Computed values

hydroxyl-covered monoclinic HfO2(001) with a bridging OH density of 7.6 × 10¹⁴ cm⁻², Hf atom (in C8H25HfN4; bonded to 4 N, and to 2 O of the surface) of reacted Hf(NMe2)4 (turned into C8H25HfN4 (with H from the slab, on Hf and O)), coverage 0.95 × 10¹⁴ cm⁻² / PBEsol ΔSCF on r²SCAN+rVV10 geometries (remark: its lab check passed, but had no case like this; other products may be lower; less sure for a transition metal in a compound) / core-level Hf 4f7/2 binding-energy shift (relative to the substrate's own line): -0.29 eV
non-crystalline Si3N4 functionalized with NH2 at 4.3 groups/nm² and NH at 4.3 groups/nm², Hf atom (bonded to 4 O, and to 2 N of the surface) of intact adsorbed Hf(OMe)4, coverage 0.86 × 10¹⁴ cm⁻² / HSE06 ΔSCF on r²SCAN+rVV10 geometries (remark: not checked against measurements; one small patch, and a learned potential made the glass; the surface is metastable, as it has a lower form; less sure for a transition metal in a compound) / core-level Hf 4f7/2 binding-energy shift (relative to Hf bonded to 4 O in gaseous Hf(OMe)4): -1.15 eV
α-cristobalite SiO2(101) surface with 4.9 single silanol groups per nm², Hf atom (in CH3Cl2HfO; bonded to O and 2 Cl, and to 2 O of the surface) of the adsorbed product of the step O-HfCl3* + MeOH → O-HfCl2(OMe)* + HCl (earlier: HfCl4 binds at O-H and loses Cl as HCl), coverage 0.61 × 10¹⁴ cm⁻² / PBEsol ΔSCF on r²SCAN+rVV10 geometries (remark: not checked against measurements; the product may have lower forms; less sure for a transition metal in a compound) / core-level Hf 4f7/2 binding-energy shift (relative to Hf bonded to 4 Cl in gaseous HfCl4): -1.47 eV
bare (110) face of InP, Hf atom (in Cl3Hf; bonded to 3 Cl, and to P of the surface) of the adsorbed product of the step HfCl4 → HfCl3* + Cl*, coverage 0.68 × 10¹⁴ cm⁻² / HSE06 ΔSCF on r²SCAN+rVV10 geometries (remark: not checked against measurements; the product may have lower forms; less sure, as electrons probably drifted into a level that the hole pulls down; less sure for a transition metal in a compound) / core-level Hf 4f7/2 binding-energy shift (relative to Hf bonded to 4 Cl in gaseous HfCl4): -2.10 eV
clean Mo(110), Hf atom (bonded to 2 H and 8 C, and to 3 Mo of the surface) of intact adsorbed HfCp2Me2, coverage 0.89 × 10¹⁴ cm⁻² / PBEsol ΔSCF on r²SCAN+rVV10 geometries (remark: not checked against measurements; partly dissociated, with a bond stretched by over 18%; at best metastable, as a reacted form is lower; less sure for a transition metal in a compound) / core-level Hf 4f7/2 binding-energy shift (relative to Hf bonded to 12 C in gaseous HfCp2Me2, after adding the adsorbate-free surface's work function): -0.95 eV
hydroxylated α-Al2O3(0001), with 15.3 bridging OH per nm², Hf atom (in C3H9HfO3; bonded to 3 O, and to 3 O of the surface) of the adsorbed product of the step O-H* + Hf(OMe)4 → O-Hf(OMe)3* + MeOH, coverage 0.73 per nm² / r²SCAN ΔSCF on r²SCAN+rVV10 geometries (remark: not checked against measurements; the product may have lower forms; less sure for a transition metal in a compound) / core-level Hf 4f7/2 binding-energy shift (relative to Hf bonded to 4 O in gaseous Hf(OMe)4): -1.60 eV / initial-state part of the Hf 4f7/2 shift (relative to Hf bonded to 4 O in gaseous Hf(OMe)4): -0.64 eV / final-state (screening) part of the Hf 4f7/2 shift (relative to Hf bonded to 4 O in gaseous Hf(OMe)4): -0.96 eV
Si(100)-2×1 surface saturated with H–Si–Si–OH dimers, all oriented the same way within a row, Hf atom (bonded to 4 F, and to 2 O of the surface) of intact adsorbed HfF4, coverage 0.85 × 10¹⁴ cm⁻² / HSE06 ΔSCF on r²SCAN+rVV10 geometries (remark: not checked against measurements; less sure, as electrons probably drifted into a level that the hole pulls down; less sure for a transition metal in a compound) / core-level Hf 4f7/2 binding-energy shift (relative to Hf bonded to 4 F in gaseous HfF4): -3.36 eV
gaseous (cyclopentadienyl)tris(dimethylamido)hafnium (HfCp(NMe2)3), Hf atom (bonded to 3 N and 5 C), in the isolated-molecule limit / RPBE ΔSCF on r²SCAN+rVV10 geometries (remark: its lab check passed, but lacked some of these elements; less sure for a transition metal in a compound) / core-level Hf 4f7/2 binding-energy shift (relative to Hf bonded to 4 Cl in gaseous HfCl4): -3.68 eV
H-covered Ge(100)-p(2×1) with all dimers doubly occupied (one H per dimer Ge), Hf atom (in C9H24HfN3; bonded to 3 N, and to Ge of the surface) of the adsorbed product of the step Ge-H* + Hf(NEtMe)4 → Ge-Hf(NEtMe)3* + HNEtMe, coverage 0.78 × 10¹⁴ cm⁻² / PBEsol ΔSCF on r²SCAN+rVV10 geometries (remark: not checked against measurements; the product may have lower forms; less sure for a transition metal in a compound) / core-level Hf 4f7/2 binding-energy shift (relative to Hf bonded to 4 N in gaseous Hf(NEtMe)4): -0.16 eV
hydroxyl-covered monoclinic ZrO2(-111) with a bridging OH density of 4.5 × 10¹⁴ cm⁻², Hf atom (in C7H11HfN; bonded to N and 5 C, and to 2 O of the surface) of the adsorbed product of the step O-H* + O-Hf(C5H5)(NMe2)2* → (O)2Hf(C5H5)(NMe2)* + HNMe2 (earlier: HfCp(NMe2)3 binds at O-H and loses NMe2 as HNMe2), coverage 0.75 × 10¹⁴ cm⁻² / HSE06 ΔSCF on r²SCAN+rVV10 geometries (remark: not checked against measurements; the product may have lower forms; less sure for a transition metal in a compound) / core-level Hf 4f7/2 binding-energy shift (relative to Hf bonded to 3 N and 5 C in gaseous HfCp(NMe2)3): 0.06 eV
gaseous bis(cyclopentadienyl)dimethylhafnium (HfCp2Me2), Hf atom (bonded to 12 C), in the isolated-molecule limit / HSE06 ΔSCF on r²SCAN+rVV10 geometries (remark: its lab check passed, but lacked some of these elements; less sure for a transition metal in a compound) / core-level Hf 4f7/2 binding-energy shift (relative to Hf bonded to 4 Cl in gaseous HfCl4): -3.49 eV